compound & space group & case & method & remark & result \\
\hline
SiO$_2$ on fully relaxed (001) Si$_{0.5}$Ge$_{0.5}$ & - & Si atom (bonded to 4 O at 1.61 to 1.63 Å; 5.7 Å into the amorphous SiO2 from the interface) in a stack & HSE06 ΔSCF & atoms' shifts narrowly missed their lab check; one small model of the interface; the alloy is an ordered stand-in; the frozen core made Si's shifts 12% too large in test molecules; includes this model's interface dipole & Si 2p core-electron binding energy shift (ΔCEBE), with the Si$_{0.5}$Ge$_{0.5}$ interior average set to zero 4.39 eV \\
reaction MoOF$_4$(g) + SiH$_4$(g) → MoO(SiH$_3$)F$_3$(g) + HF(g) & - & - & ωB97M-V//ωB97X-D3(BJ) & not checked against measurements & heat of reaction ΔH at 298 K 88.3 kJ mol⁻¹; ΔG$_{rxn}$ (100 °C, 1 bar) 80.6 kJ mol⁻¹; ΔG$_{rxn}$ (200 °C, 1 bar) 78.4 kJ mol⁻¹; ΔG$_{rxn}$ (300 °C, 1 bar) 75.9 kJ mol⁻¹; ΔG$_{rxn}$ (400 °C, 1 bar) 73.4 kJ mol⁻¹ \\
silicon-I & - & interstitial iron neighboring interstitial hydrogen, net magnetization 2 μB (q = +1), 3 μB (q = 0), metastable geometry for q = 0 & HISS & one vibration describes it poorly; such values missed their lab check & Huang–Rhys factor in charge state +1, starting from the geometry of charge state 0 11; energy of the effective phonon mode at charge +1, 1D configuration coordinate for the +1/0 transition 41 meV; Huang–Rhys factor in charge state 0, starting from the geometry of charge state +1 17; energy of the effective phonon mode at charge 0, 1D configuration coordinate for the +1/0 transition 31 meV; luminescence band width at 0 K for capture of a hole by the defect with charge 0 0.13 eV \\
Zr3Rh5 & Cmcm & r2SCAN structure, axes b < c < a & r2SCAN & - & product of bulk resistivity and electron mean free path for current along a, with constant mean free path 22.5 ×10⁻¹⁶ Ω m²; resistivity–mean free path product for transport along b, constant-λ approximation 26.9 ×10⁻¹⁶ Ω m²; resistivity–mean free path product for transport along c, constant-λ approximation 27.4 ×10⁻¹⁶ Ω m²; ρ·λ (constant-MFP model, with ρ taken as 3/Tr σ) 25.4 ×10⁻¹⁶ Ω m² \\
amorphous In-Ga oxide (In:Ga = 1:1) & - & Ga atom (bonded to 4 O at 1.82 to 1.87 Å) (the 3rd highest in coupling of 3 such), defect-free, quenched sample 4 & LAK on r²SCAN geometries & such values missed their lab check; a learned potential made the glass & ⁷¹Ga NMR quadrupolar coupling parameter C_Q 14.7 MHz \\
gaseous Ni(allyl) & - & name: (allyl)nickel & binary-encounter-Bethe (BEB) theory on Hartree-Fock orbitals with an ωB97M-V threshold & not checked against measurements; its ionization threshold is unsure; Hartree-Fock's electronic state may differ from DFT's & ⟨σ$_{ion}$ v⟩ for Maxwellian electrons at kT_e = 2 eV 1.1e-15 m³/s; ⟨σ$_{ion}$ v⟩ for Maxwellian electrons at kT_e = 3 eV 5.1e-15 m³/s; ⟨σ$_{ion}$ v⟩ for Maxwellian electrons at kT_e = 5 eV 2.2e-14 m³/s; ⟨σ$_{ion}$ v⟩ for Maxwellian electrons at kT_e = 10 eV 8.5e-14 m³/s \\
SrNbO$_3$/t-PbTiO$_3$ (P4mm)/SrNbO$_3$ (001) junction with SrO-terminated electrodes at zero bias (short circuit) & - & 17 cation planes thick, ending in TiO2, cubic perovskite SrNbO3 strained to fit the film, abrupt single-domain model, at the interface that the polarization points away from & r²SCAN+rVV10 & not checked against measurements & N$_{contacts}$/A for Ti(film)–Sr(electrode) 26.6 per nm²; minimum Ti(film)–Sr(electrode) interatomic distance d$_{min}$ 3.36 angstrom; average Ti–Sr contact length (Ti in the film, Sr in the electrode) 3.36 angstrom \\
the second transition state in the aqueous cleavage of the Si-O bond of Si(OH)3-OSiH3 (a cluster model of SiO2) by H3PO4 with H3O⁺ & - & 3 further explicit waters, etchant at 1 mol/L, its parts already together, associative path; at this point: H transfer & ωB97M-V/SMD//B3LYP-D4 & - & Si(central)–O(leaving) Wiberg index 0.49; intrinsic atomic orbital partial charge on the central silicon atom 1.89 e; q$_{IAO}$(leaving O) -0.92 e \\